First-principles data

## h-boron nitride, N<sub>B</sub>–B<sub>N</sub>, at the measured lattice, charge 0, C1 but nearly Cs symmetry, local vibrational mode: the only one, shared by the defect's B and N
HSE06 hybrid DFT results
harmonic wavenumber (96-site cell, one k-point): 1723 cm-1

## AlN (aluminum nitride), H<sub>i</sub>–Ga<sub>Al</sub>, charge -1, Cs symmetry, local vibrational mode: the highest of 3
PBEsol at r2SCAN's lattice results
harmonic wavenumber: 1643 cm-1

## zinc-blende GaAs (space group F-43m), B on Ga's site next to Cu on Ga's site, charge -2, Cs symmetry, local vibrational mode: the 3rd highest of 3
RPBE at r2SCAN's lattice results
harmonic wavenumber (64-site cell, one k-point): 477 cm-1

## OH-terminated α-cristobalite SiO<sub>2</sub>(101) with 4.9 single Si-OH groups per nm², band of the scissor of OH2 bonded to La (one mode per cell) at the reacting site after the step La-O-H* + Hf(NMe2)4 → La-O-Hf(NMe2)3* + HNMe2 (earlier: LaCp3 binds at O-H and loses Cp as CpH, then H2O replaces the grafted group's Cp with OH, releasing CpH (twice)), 1.6 nm² surface cell
DFT (PBEsol) results
remark: such values missed their lab check in r2SCAN+rVV10; another conformer than in r2SCAN+rVV10; other bonds also changed, which the equation doesn't show; the product may have lower forms
harmonic wavenumber: 1545 cm-1

## hydroxylated monoclinic HfO<sub>2</sub>(-111) with terminal and bridging OH densities of 2.3 and 2.3 nm⁻² respectively, band of the antisymmetric Si-C stretch of CH3 bonded to Si (mixed with the rock of CH3 bonded to Si; 2 modes per cell) at the reacting site after the step O-H* + SiMe3(NMe2) → O-SiMe3* + HNMe2, 1.3 nm² surface cell
rev-vdW-DF2 results
remark: such values missed their lab check in r2SCAN+rVV10; the product may have lower forms
harmonic wavenumber (intensity-weighted mean): 667 cm-1

## clean amorphous InGaZnO<sub>4</sub> surface, band of the rock of CH3 bonded to Al (mixed with the Zn-O stretch of O bonded to Al and three Zn; Al-C stretch of CH3 bonded to Al; the 4th highest in wavenumber of 4 such; one mode per cell) at the reacting site before the step AlMe2* → AlMe* + Me* (earlier: AlMe3 monomer dissociates at its bond to Me), 1.2 nm² surface cell
r2SCAN+rVV10 results
remark: such values missed their lab check in r2SCAN+rVV10; one small patch, and a learned potential made the glass
harmonic wavenumber: 585 cm-1

## otherwise H-covered Si(110), band of the bend of SiH bonded to three Si (4 modes per cell) at the reacting site after the step Br* + H* → HBr(g) (at two bonded surface atoms (Ge-Br and Ge-H)), 1.3 nm² cell
rev-vdW-DF2 results
remark: the product may have lower forms
harmonic wavenumber (intensity-weighted mean): 603 cm-1

## GaP (gallium phosphide), O<sub>P</sub>–N<sub>P</sub>, charge -1, C1 symmetry, local vibrational mode: the 5th highest of 5
r2SCAN meta-GGA results
remark: the cell may be too small; may lie within the host's longitudinal optical band
harmonic wavenumber: 420 cm-1
harmonic wavenumber (¹⁸O in place of ¹⁶O at the defect's O): 405 cm-1
harmonic wavenumber (¹⁵N in place of ¹⁴N at the defect's N): 419 cm-1